Calculated properties

At the PET-OMat-S (machine-learned potential) level, the (110) MoMn₂Al surface (space group P4/mmm) (8.3 Å thick layer) shows an E_surf of 2.23 J m-2.